Computed values

r2SCAN+rVV10 predicts that Cl adsorbed on clean Rh(111), coverage 8.0 nm⁻² (0.75 nm² cell) (remark: from a provisional projection; r2SCAN+rVV10's magnetism here may be an artefact) has a mean Cl-Rh ICOHP (added Cl bonded to 3 Rh, in an fcc hollow) of -1.66 eV and a mean Cl-Rh bond order ICOBI (added Cl bonded to 3 Rh, in an fcc hollow) of 0.24.